| Compound | Case | Theory | Remark | Result |
|---|---|---|---|---|
| low-density non-crystalline InGaZnO4 (mass density 4.75 g/cm³) | Zn atom (bonded to 4 O; 3.11 Å from the defect) at an O vacancy holding one H (charge -1; as H on metal; the missing O was bonded to 2 In and 1 Ga; nearest metals Ga at 1.9 Å, In at 2.0 Å, In at 3.1 Å, Zn at 3.1 Å and In at 3.8 Å) | HSE06 on r2SCAN geometries | such values missed their lab check; a learned potential made the glass; it may ionize in a larger cell; metals trap two of the electrons, and in HSE06 such forms are almost never as stable as charge +1; the sign means little, as η is near 1 | quadrupole coupling C_Q of ⁶⁷Zn 22.7 MHz |
| amorphous mixed oxide of indium, gallium and zinc in the atomic proportions 2:1:1 | Zn atom (bonded to 4 O; 2.42 Å from the defect) at interstitial H (charge +1; as a hydroxyl; nearest metals Zn at 2.2 Å, Ga at 2.4 Å, Zn at 2.4 Å, In at 2.6 Å and In at 2.8 Å) | HSE06 on r2SCAN geometries | such values missed their lab check; a learned potential made the glass; the sign means little, as η is near 1 | quadrupole coupling C_Q of ⁶⁷Zn -14.3 MHz |
| amorphous mixed oxide of indium, gallium and zinc in the atomic proportions 1:1:2 | Zn atom (bonded to 4 O; 3.79 Å from the defect) at an O vacancy holding one H (charge +1; as H on metal; the missing O was bonded to 1 In, 1 Ga and 2 Zn; nearest metals Zn at 1.9 Å, Ga at 1.9 Å, In at 2.2 Å, Zn at 2.4 Å and In at 3.4 Å) | HSE06 on r2SCAN geometries | such values missed their lab check; a learned potential made the glass | quadrupole coupling C_Q of ⁶⁷Zn 36.0 MHz |
| amorphous mixed oxide of indium, gallium and zinc in the atomic proportions 1:3:6 | Zn atom (bonded to 3 O; to 4 O without the defect; 2.36 Å from the defect) at interstitial H (charge -1; as a hydroxyl; nearest metals Ga at 2.3 Å, Zn at 2.4 Å, Zn at 2.5 Å, Zn at 2.6 Å and Zn at 2.6 Å) | LAK on r2SCAN geometries | such values missed their lab check; a learned potential made the glass; metals trap two of the electrons, and in HSE06 such forms are almost never as stable as charge +1; includes a lasting rearrangement of the glass | quadrupole coupling C_Q of ⁶⁷Zn 10.0 MHz |
| gallium zinc oxide (amorphous, 1 Ga per 1 Zn) | Zn atom (bonded to 4 O at 1.88 to 2.07 Å), defect-free, melt-quenched sample 2 | LAK on r2SCAN geometries | such values missed their lab check; a learned potential made the glass | quadrupole coupling C_Q of ⁶⁷Zn -23.2 MHz |
| amorphous mixed oxide of indium, gallium and zinc in the atomic proportions 5:1:3 | Zn atom (bonded to 5 O; 3.82 Å from the defect) at an O vacancy (charge +2; the missing O was bonded to 3 In and 1 Ga; nearest metals In at 2.3 Å, In at 2.3 Å, Ga at 2.5 Å, In at 2.6 Å and In at 3.4 Å) | r2SCAN | such values missed their lab check; a learned potential made the glass | quadrupole coupling C_Q of ⁶⁷Zn -7.2 MHz; field-gradient asymmetry η 0.35 |